K<sub>2</sub>YSbTe<sub>4</sub> in No. 10 / r2SCAN (remark: without LO-TO splitting) / highest zone-center phonon 173 cm⁻¹
BaGa<sub>4</sub>Al<sub>3</sub> intermetallic in No. 123 / PBEsol (remark: without LO-TO splitting) / highest zone-center phonon 329 cm⁻¹
Zn2Sb in P63/mmc / LDA (remark: without LO-TO splitting) / highest zone-center phonon 173 cm⁻¹
MnNi2Al in Fm-3m / PBEsol (remark: without LO-TO splitting) / highest zone-center phonon 326 cm⁻¹
Y<sub>2</sub>TeSeF<sub>2</sub> in No. 12, -0.5% biaxial strain parallel to (010) / r2SCAN (remark: without LO-TO splitting) / highest zone-center phonon 435 cm⁻¹
Ba2LaSbO6 in C2/m, on the lattice of Ba2LaBiO6 / r2SCAN (remark: without LO-TO splitting) / highest zone-center phonon 672 cm⁻¹
A15 V<sub>3</sub>Ga in No. 223, +3.6% [110]/[001] shear strain / r2SCAN (remark: without LO-TO splitting) / highest zone-center phonon 266 cm⁻¹
ordered Mg<sub>0.5</sub>Zn<sub>0.5</sub>S in No. 115 / PBEsol (remark: without LO-TO splitting) / highest zone-center phonon 349 cm⁻¹
ZrMo2VSi4 in Pmm2 / PET-MAD-S 1.6 (machine-learned potential) (remark: without LO-TO splitting) / highest zone-center phonon 417 cm⁻¹
pyrochlore-type Sc<sub>2</sub>Si<sub>2</sub>O<sub>7</sub>, at p = 2 GPa / PBEsol (remark: without LO-TO splitting) / highest zone-center phonon 868 cm⁻¹
BaTa2P2 in I4/mmm / HSE06 (remark: without LO-TO splitting) / highest zone-center phonon 339 cm⁻¹
TiCoGe2Si2 in R3m / PBEsol (remark: without LO-TO splitting) / highest zone-center phonon 421 cm⁻¹
CaRhO6I in P312, on the lattice of BaRhO6I / PBEsol (remark: without LO-TO splitting) / highest zone-center phonon 590 cm⁻¹
Ba<sub>2</sub>La<sub>4</sub>SO<sub>7</sub> in No. 160, +4.5% biaxial strain parallel to (0001) / r2SCAN (remark: without LO-TO splitting) / highest zone-center phonon 437 cm⁻¹
B19 TiNi in No. 51 / HISS (remark: without LO-TO splitting) / highest zone-center phonon 288 cm⁻¹
VPd2 in Cmcm, on the lattice of VCu2 / MACE-MPA-0 (machine-learned potential) (remark: without LO-TO splitting) / highest zone-center phonon 316 cm⁻¹